Calculated properties

Compound	Space group	System	Method	Remark	Result
GeSi₈C₃	#25	-	revTPSS	-	average DOS within approximately ±0.4 eV of the Fermi level 0.116 states/eV per atom
SrNi₂Si₂	#139	(101) facet, d_slab = 3.7 Å	MACE-MPA-0 (machine-learned potential)	-	surface energy per unit area 1.1 J/m2
CoNi₆Ge₄	#156	neutral Ge vacancy (next to 10 Ni), pure-element reservoirs, 33-atom supercell	HSE06 hybrid DFT	doubtful: it includes the strain energy of another functional's geometry	defect formation energy 2.1 eV
tantalum phosphide	#109	Br dopant on a P site, sublattice concentration 1/18	r2SCAN meta-GGA	doubtful	ΔE_sub 3.1 eV
SnGe3O8	C2/m	Fe substituting for Ge (site 2 of 2), 1 in 9	PBE0-1/3	doubtful: the run may have ended in a false, metastable or unconverged electronic or spin state	calculated largest energy gap near the Fermi level 3.338 eV; calculated occupied-unoccupied gap 3.338 eV; net spin magnetisation per cell 2 μ_B; max. atomic spin moment ms 1.968 μ_B
TlHSnF₆	#1	In dopant on a Sn site, sublattice concentration 1/4	DFT (PBEsol)	-	ΔE_sub 1.8 eV
MgLaRhSi2	I-4m2	Zn substituting for Si, 1 in 10	r2SCAN+SOC	-	average DOS within approximately ±0.4 eV of the Fermi level 0.550 states/eV per atom
Y₄SiSe₃	#139	(100) facet, d_slab = 14.3 Å	r2SCAN meta-GGA	-	calculated VBM–CBM gap 0.0 eV
Ti₄AuZn	#123	Zr dopant on a Ti site (next to 8 Ti and 4 Zn), sublattice concentration 1/16	DFT (PBEsol)	-	average DOS within approximately ±0.4 eV of the Fermi level 0.773 states/eV per atom
Sc₄Sb₃Se	#25	neutral Se vacancy, supercell of 32 atoms	SOGGA	-	average DOS within approximately ±0.4 eV of the Fermi level 0.487 states/eV per atom
PdTl2Br6	Fm-3m	-	PBEsol+DMFT	-	largest long-lived d-shell local moment in the paramagnetic state 0.004 μ_B; max. instantaneous d moment 1.004 μ_B
Co3Pd	P63/mmc	(10-10) surface, 8.9 Å film	HSE06 hybrid DFT	doubtful: the result may owe much to the strain of another method's geometry	max. atomic spin moment ms 2.207 μ_B